Simulation summary

tetragonal YAlCu$_{2}$O$_{2}$Se$_{2}$ (No. 99) by SCAN+rVV10 -> DOS within ~0.2 eV of E$_{F}$ 0.059 states/eV per atom
hexagonal Y$_{6}$FeBi$_{2}$ (No. 189) by PBEsol -> DOS within ~0.2 eV of E$_{F}$ 1.017 states/eV per atom, electron spin polarization in an energy window around E$_{F}$ 14.38 %, largest atomic spin magnetic moment 1.332 μ_B
cubic plutonium monoselenide (No. 221) by r2SCAN -> DOS within ~0.2 eV of E$_{F}$ 0.768 states/eV per atom, mean carrier speed at the Fermi energy 2.200 10⁵ m/s, electron spin polarization in an energy window around E$_{F}$ 98.88 %, isotropic shear modulus μ (Hill approximation) 38.25 GPa, polycrystalline Young's modulus (Hill) 98.88 GPa, elastic stiffness coefficient c$_{11}$ 123.9 GPa
RbAg3I6 (Cmmm), at 3 GPa by r2SCAN -> DOS within ~0.2 eV of E$_{F}$ 0.423 states/eV per atom
BaPt2Si (P63/mmc) by r2SCAN -> DOS within ~0.2 eV of E$_{F}$ 0.472 states/eV per atom, isotropic shear modulus μ (Hill approximation) 25.70 GPa, polycrystalline Young's modulus (Hill) 70.26 GPa, elastic stiffness coefficient c$_{11}$ 142.7 GPa, elastic stiffness coefficient c$_{12}$ 86.55 GPa, elastic stiffness coefficient c$_{13}$ 57.84 GPa
tetragonal CdNi$_{2}$Al (No. 123) by r2SCAN -> DOS within ~0.2 eV of E$_{F}$ 0.531 states/eV per atom, mean carrier speed at the Fermi energy 5.245 10⁵ m/s
Ni5PbAs (P4/mmm) by OFR2 -> DOS within ~0.2 eV of E$_{F}$ 0.662 states/eV per atom
hexagonal NbPtIn (No. 189), at the lattice parameters of ZrPtIn by v2-sregTM -> DOS within ~0.2 eV of E$_{F}$ 1.226 states/eV per atom